Simulation summary

* Pt segregated at the Σ5 (210)[001] symmetric tilt grain boundary in fcc Ir, solute on the Ir site 2.8 Å away from the interface plane, boundary area of 0.83 nm² per solute atom: r2SCAN meta-GGA (remark: this method missed its lab check) E_seg vs. substitutional solute in bulk Ir (E_seg < 0: segregation favored) -0.01 eV